First-principles data

Within r2SCAN ΔSCF on r2SCAN+rVV10 geometries, a C atom (in C5H8O2; bonded to 3 H and C; one of 2 alike) of reacted acetylacetone (enol) (turned into C6H11O2 (with CH3 from the slab, on Si)) on (101)-oriented α-cristobalite SiO2 with surface concentrations of 2.4 × 10¹⁴ OSi(CH3)3/cm² and 2.4 × 10¹⁴ OH/cm² (coverage 0.61 per nm²) (remark: its lab check passed, but had no case like this; one of several forms of this termination; other products may be lower) is found to have a C 1s binding energy (referenced to the vacuum level of the adsorbate-free surface, calibrated to one measured line) of 289.39 eV.